beryllium aluminum silicate [P6/mcc] | HSE06 hybrid DFT | ε(0): 5 [observed: static permittivity 6.75 (beryl)]
CaV2O6 [C2/m] | HSE06+D3 | ε(0): 11 [observed: static permittivity 10.2 (ceramic, microwave frequency)]